{"formula": "Ba2ZrTiO6", "sg": "Pmm2", "case": "+0.5% biaxial strain in the (010) plane", "xc": "vdW-DF-cx", "remark": "doubtful", "hole effective mass mh* harmonically averaged over directions [m₀]": 1.276}